Calculated properties

Compound  System  Functional  Remark  ΔE$_{seg}$ for the preferred segregation site, vs an interstitial site in bulk CuAl$_2$ (<0 = bound) [eV]
interstitial B at the metastable form of the Σ5 (310)[001] symmetric tilt grain boundary in θ-CuAl2  A = 0.91 nm² per solute  DFT-PBEsol  not checked against measurements  -0.67